Simulation summary

Task: estimate the HSE result for TaWN2 [Imm2].
Answer: N(E) within ~0.2 eV of EF 0.288 states/eV per atom

Task: estimate the r2SCAN+D3(BJ) result for monoclinic LaIBr [P2_1/m].
Answer: calculated band gap Eg 0.00 eV

Q: What does mBJ give for monoclinic Mg3Nb2O8 [C2/m]?
A: The electron effective mass is 3.44 mₑ.

Task: estimate the rSCAN result for orthorhombic KLaTi2O6 [Amm2] (started as Amm2).
Answer: calculated band gap Eg 2.37 eV

Q: What does GGA-PBEsol give for tetragonal SrCuAs [I4_1md] (remark: without LO-TO splitting)?
A: The top zone-centre optical mode is 223 cm-1.

Q: What does SOGGA11 give for Zr6MnSn2 [P-62m] (at 2 GPa)?
A: The N(E) within ~0.2 eV of EF is 1.117 states/eV per atom.

Task: estimate the PET-OMat-S (machine-learned potential) result for Fe4Co4SiGe3 [Cc].
Answer: transverse sound velocity vt of the polycrystalline aggregate 2.607 km s⁻¹ and Debye temperature from elastic constants 384.1 K

Q: What does WC give for TaFeNi2 [P4/mmm]?
A: The net magnetization is 0.21 μB/atom.

Task: estimate the PET-OMat-S (machine-learned potential) result for orthorhombic Hf4CoGa3 [Pmm2].
Answer: shear modulus (VRH average) 50.16 GPa, E_VRH 133.0 GPa, Poisson's ratio νH in the Hill approximation 0.325, polycrystalline longitudinal elastic wave velocity vl 4.151 km s⁻¹, transverse sound velocity vt of the polycrystalline aggregate 2.112 km s⁻¹ and Debye temperature from elastic constants 268.2 K

Q: What does r2SCAN+D3(BJ) give for rhombohedral dibarium nitride [R-3m]?
A: The softest optical mode frequency at q = 0 (negative if unstable) is 61.76 cm-1.

Task: estimate the vdW-DF2 result for tetragonal RbGeO [I4/mmm] (at 1 GPa).
Answer: N(E) within ~0.2 eV of EF 0.191 states/eV per atom

Q: What does rVV10 give for monoclinic C4H6N6Se3 [C2/c]?
A: The bulk modulus B is 18 GPa.

Q: What does HSE give for La2Rh3Zn [R-3m]?
A: The softest optical mode frequency at q = 0 (negative if unstable) is 66.42 cm-1.

Q: What does r²SCAN give for rhombohedral LuInC3N6 [R3]?
A: The hole effective mass (harmonic mean over directions) is 1.436 mₑ and the median optical transition energy is 7.188 eV.

Q: What does r2SCAN+D3(BJ) give for monoclinic TiPtS4 [P2/m]?
A: The unit-cell parameter a is 5.644 Å, the b lattice parameter is 3.483 Å, the c-axis length is 5.830 Å, the density is 5.381 g/cc, the avg. NN distance rNN is 2.403 Å and the conventional-cell β is 91.41 °.

Task: estimate the r²SCAN result for ramsdellite-type titania (+2.4% uniaxial strain along [001]).
Answer: strain energy Es 1.580 meV per atom and σ_uniaxial (tensile > 0) 1.894 GPa